First-principles data

HSE06 (partly with r2SCAN force constants) + T-matrix run on 3C-silicon carbide, Ni on the Si site (Ni(Si)), in the q = +2 charge state (remark: not checked against measurements; the defect's scattering is probably a little low; a weak resonance can come from the cell's size; from a small supercell, whose images affect the defect strongly) finished: resonant phonon-scattering frequency = 6.1 THz
rev-vdW-DF2//r2SCAN+rVV10 run on TiN(100) (clean surface), reaction Ru(C6H6)(chd) → Ru(chd)* + C6H6* (Ru(C6H6)(chd) = (benzene)(1,3-cyclohexadiene)ruthenium) at a full inhibitor layer of acetylacetone (enol) (bound by Hacac → C5H7O2* + ½ H2; 3.4 per nm²), in-plane cell area 1.78 nm² (remark: not checked against measurements; a structure isn't fully relaxed; a surface atom is drawn up, over an unknown barrier; from a constrained structure, not a true saddle; its electronic state is in doubt) finished: transition-state energy (relative to the separated reactants) = 5.78 eV, activation barrier (from the adsorbed state) = 6.30 eV, shift of the transition-state energy by the inhibitor (inhibited less uninhibited surface, each at its best site) = 6.47 eV
DFT-r2SCAN run on ZnO (space group P63mc) with 1.39% F occupancy of the O sites (5.9×10²⁰ F atoms per cm³), periodic dopants in charge state q = 0, undoped lattice parameters from r2SCAN, w/o SOC (remark: the same calculation in HSE06 missed its lab check) finished: optical effective mass along c (undoped host with as many electrons in rigid bands) = 0.385 m_e, optical effective mass perpendicular to c (undoped host with as many electrons in rigid bands) = 0.401 m_e
scalar-relativistic ωB97M-V run on isolated neutral Mn–Cd atom pair, most stable electronic state found within the spin-unrestricted approach (remark: unlike r2SCAN's) finished: net number of unpaired spins (0.8 Å apart) = 1
DFT-r2SCAN run on amorphous Ta50N32O18 with one Ta atom replaced by Ti, mean across local environments, one per site (remark: not checked against measurements; a learned potential made the glass; sites were chosen for an easy hop of the host's atom) finished: binding energy to a neighbouring Ta vacancy (positive if they attract) = 0.02 eV, barrier to hop into a neighbouring Ta vacancy = 1.13 eV, activation energy of the vacancy hop relative to Ta's own (barrier difference less binding) = -0.38 eV
DFT-r2SCAN run on a-InGaZnO (In:Ga:Zn = 2:1:2), Zn atom (with a share of the trapped electrons; neighbours O at 1.97, 1.99 and 2.43 Å; nearest metal Zn at 2.42 Å; 3.52 Å from the defect) at interstitial H (charge -1; as a hydroxyl; nearest metals Zn at 2.6 Å, In at 2.7 Å, In at 2.7 Å, In at 2.8 Å and Zn at 3.0 Å) (remark: such values missed their lab check; a learned potential made the glass; metals trap two of the electrons, and in HSE06 such forms are almost never as stable as charge +1; includes a lasting rearrangement of the glass; the sign means little, as η is near 1) finished: quadrupole coupling C_Q of ⁶⁷Zn = 31.6 MHz, field-gradient asymmetry η = 0.85
LAK + Boltzmann transport with a constant relaxation time run on Heusler GaTiNi2 (No. 225), relaxed using the r2SCAN functional (remark: the same calculation in r2SCAN missed its lab check on Hall coefficients for a constant mean free path; the lattice has imaginary phonons at 295 K in one or more functionals; the mean Hall coefficient's sign depends on the scattering that is assumed) finished: ordinary weak-field Hall coefficient at 295 K (negative if electron-like) = 0.777 ×10⁻¹⁰ m³/C
r2SCAN+rVV10 on r2SCAN geometries run on an extra Al atom in amorphous ZrSiO4, charge +3, Fermi level at mid-gap, mean over cells' lowest sites (remark: not checked against measurements; a learned potential made the glass) finished: solution energy (against bulk Al) = -4.26 eV, solution energy (against a free Al atom) = -8.00 eV
HSE06-D3(BJ)//r2SCAN+rVV10 with a ωB97M-V cluster correction run on (100)-(2×1) Si0.5Ge0.5 with one Cl on each dimer atom, etch step H(g) → H (on its neighbour Si), with the surface's Ge-Si parted (the first reaction of H• near the Ge-Si dimer bond of (*Si)2(*SiCl)GeCl), one Si at the site coordinated before the step to Cl at 2.04 Å and Ge at 2.38, 2.39 and 2.46 Å, 1.22 nm² simulation cell (remark: not checked against measurements; its electronic state is in doubt; one random arrangement of the alloy) finished: reaction energy (from the separated reactants to the product) = -1.15 eV
rev-vdW-DF2 run on adsorbed CH2C(CH)CH2 on Al-terminated RuAl(100) finished: shortest bond from adsorbate C to surface Al = 2.07 Å, longest C-H bond length within the adsorbate = 1.11 Å, longest C-C bond length within the adsorbate = 1.49 Å
PBE0-D3(BJ)/SMD//B3LYP-D4 with no outer waters and a literature proton hydration energy run on ionization of [Pd(H2O)4]²⁺ in water to H⁺ and the conjugate base [Pd(OH)(H2O)3]⁺ (remark: the same calculation in ωB97M-V/SMD missed its lab check; the method's mean absolute error on like measurements is 4.1 log units) finished: pKa at 25 °C = -0.5
r2SCAN on HSE06 geometries run on wurtzite ZnO (P63mc), Cr on Zn's site, charge +2, spin 1, about C3v symmetry, nucleus: O with 1 Cr at 1.78 Å and 3 Zn at 2.11 to 2.13 Å, 1.78 Å from the atom with the most spin, mean of 3 alike (remark: in a test radical the isotropic part was over 25% off the all-electron value) finished: isotropic ¹⁷O hyperfine coupling a = -1.63 MHz, axial ¹⁷O hyperfine coupling b (A∥ = a + 2b) = 3.91 MHz
scalar-relativistic ωB97M-V run on isolated neutral N–P atom pair, lowest state found, referenced to the free atoms (remark: not checked against measurements) finished: interaction energy (0.35 Å apart) = 752.4 eV, interaction energy (0.4 Å apart) = 532.2 eV, interaction energy (0.45 Å apart) = 386.8 eV, interaction energy (0.5 Å apart) = 288.8 eV, interaction energy (0.6 Å apart) = 173.1 eV, interaction energy (0.7 Å apart) = 110.8 eV
PBEsol ΔSCF on r2SCAN+rVV10 geometries run on bare α-Al2O3(0001), C atom (in C5H5; bonded to H and 2 C; one of 4 alike) of reacted ZrCp(NMe2)3 (split into C6H18N3Zr (on Al and O) and C5H5 (on Al)), coverage 0.73 per nm² (remark: its lab check passed, but had no case like this; other products may be lower) finished: core-level C 1s binding energy (from the vacuum level of the adsorbate-free surface, calibrated to one measured line) = 288.24 eV
LDA on r2SCAN geometries run on Pb (Fm-3m), extrinsic stacking fault on (111) (remark: not checked against measurements) finished: fault energy = 56.3 mJ/m²
HSE06+rVV10 on r2SCAN+rVV10 geometries run on one Fe atom on unsupported 1H-MoS2 monolayer with three S columns removed around a single ring (remark: the same calculation in r2SCAN+rVV10 missed its lab check) finished: binding energy (at its deepest site, against the free atom, positive if bound) = 3.98 eV, energy relative to the free atom (at the transition state for passing through) = -2.07 eV, energy relative to an adatom on the pristine sheet (at its deepest site) = -2.94 eV, energy relative to an adatom on the pristine sheet (at the transition state for passing through) = -1.04 eV
transition-state theory on r2SCAN+rVV10 run on bare C54 TiSi2(001) surface, HfCl4 adsorbed on a full inhibitor layer of acetic acid (bound by AcOH → C2H3O2* + H*; 3.2 per nm²), less one molecule per cell,, cell footprint 1.57 nm², gas pressure set to 10 Pa (remark: not checked against measurements; the slab has a lower form; with estimated vibrations) finished: log10 of the equilibrium fractional coverage by the intact molecule, ignoring reactions (250 °C) = 0.0
DFT-r2SCAN run on W (tungsten) (No. 229), tensile loading in the [210] direction, uniaxial stress state finished: volume change (at 15% tensile strain) = 5.6 %
DFT-r2SCAN run on baddeleyite-type hafnium oxide, C on the O site adjacent to Si on the Hf site (C(O)–Si(Hf)), defect charge -2, O site with CN = 4, host d(O–Hf) = 2.14–2.25 Å finished: Bader charge of O (one atom 2.1 Å from the defect's centre) = -1.47 e, Bader charge of O (one atom 2.3 Å from the defect's centre) = -1.49 e, Bader charge of O (one atom 2.6 Å from the defect's centre, the lower in value of 2 sorts there) = -1.45 e, Bader charge of O (one atom 2.6 Å from the defect's centre, the higher in value of 2 sorts there) = -1.29 e, Bader charge of O (one atom 2.7 Å from the defect's centre) = -1.30 e, Bader charge of Hf (one atom 2.8 Å from the defect's centre) = 2.52 e
harmonic free energies on optB88-vdW//rev-vdW-DF2 run on O/HfN(100) adlayer system with atomic O on the mixed Hf/N termination, slab cell with a surface area of 1.03 nm² (remark: not checked against measurements; rough, and ignores reactions; a lower bound, as no denser layer was counted) finished: equilibrium coverage (200 °C, under 10 Pa of O2) = 6.8 per nm², equilibrium coverage (300 °C, under 10 Pa of O2) = 6.8 per nm², equilibrium coverage (400 °C, under 10 Pa of O2) = 6.8 per nm²
harmonic transition-state theory on RPBE//rev-vdW-DF2 run on surface reaction CHCH2CCCHCHC(ads) + O(ads) → CHCHCCCHCHC(ads) + OH(ads) on Ir(211) finished: log10 of the forward rate constant in s⁻¹ (200 °C, per site at unit coverages) = 1.9, log10 of the forward rate constant in s⁻¹ (300 °C, per site at unit coverages) = 3.8, log10 of the forward rate constant in s⁻¹ (400 °C, per site at unit coverages) = 5.1, log10 of the backward rate constant in s⁻¹ (300 °C, per site at unit coverages) = 2.8
optB88-vdW//PBE0-D3(BJ) run on the gas-phase reaction AlH2(CH2CHCH2) → AlH + CH3CHCH2 (remark: the same calculation in ωB97M-V missed its lab check on main-group barriers; the saddle lies below the separated products) finished: activation enthalpy at 298 K (one step) = 104.4 kJ/mol
DFT-r2SCAN run on a-InGaZnO (In:Ga:Zn = 1:3:2), O atom (bonded to 2 Ga and 1 Zn; 3.60 Å from the defect) at an O vacancy (charge +2; the missing O was bonded to 2 In and 1 Zn; nearest metals In at 2.2 Å, In at 2.5 Å, Zn at 2.7 Å, Ga at 3.4 Å and Ga at 3.5 Å) (remark: not checked against measurements; a learned potential made the glass; includes a lasting rearrangement of the glass; without the cell's charged background, about 0.2 eV higher per unit of positive charge; with the core hole its sign may differ) finished: initial-state O 1s binding-energy shift (relative to its element's mean in the defect-free film) = 0.27 eV, initial-state O 1s binding-energy shift (relative to the same atom without the defect) = -0.09 eV
ωB97X-D3(BJ) run on the gas-phase oxidative addition PtCl2(CO)2 + HI → PtHCl2I(CO)2 finished: activation entropy at 298 K and 1 bar (from separated reactants, singlet path) = -135.4 J/(mol K), zero-point contribution to the activation enthalpy (from separated reactants, singlet path) = -2.0 kJ/mol